Simulation summary

Crystal & Symmetry & Case & Functional & Remark & Result \\
\hline
wurtzite aluminium nitride & - & Ge$_\text{Al}$–Ga$_\text{Al}$, charge state +1 & r²SCAN & - & Bader effective charge of an individual Al atom at a distance of 3.9 Å from the defect center 2.41 e; 2-atom average of the Al net atomic charge (Bader) at 4.1 Å from the defect center 2.41 e; Bader effective charge of an individual N atom at a distance of 4.4 Å from the defect center -2.41 e; 2-atom average of the Al net atomic charge (Bader) at 4.4 Å from the defect center 2.41 e; Bader effective charge of an individual Al atom at a distance of 4.5 Å from the defect center 2.42 e \\
corundum (aluminum(III) oxide) & - & N$_\text{O}$–Mg$_\text{Al}$, charge state +2 & r²SCAN & - & Bader effective charge of an individual Al atom at a distance of 3.2 Å from the defect center 2.51 e; Bader effective charge of an individual O atom at a distance of 3.3 Å from the defect center -1.67 e; Bader effective charge of an individual O atom at a distance of 4.7 Å from the defect center -1.67 e; Bader effective charge of an individual O atom at a distance of 4.8 Å from the defect center -1.67 e \\
iridium monosilicide (IrSi) & No. 62 & interstitial Al (Al$_\text{i}$) diffusion, b is the shortest and c the longest lattice vector & r²SCAN & - & net Bader charge of the Al atom in the transition state 2.21 e; magnetic moment of Al at the transition state 0 μB; V$_{rel}$ (saddle point) 16.4 Å³; shortest Al–Ir separation in the transition-state geometry 2.37 Å; shortest Al–Si separation in the transition-state geometry 2.40 Å \\
added Al atom in a-MgAl$_{2}$O$_{4}$ & - & charge: 0, configurational average over supercells & r²SCAN & a learned potential made the glass & Bader net charge q$_{B}$ of Al at the top of the migration barrier 0.53 e; E$_{strain}$ of the glass (transition state of migration) 4.09 eV \\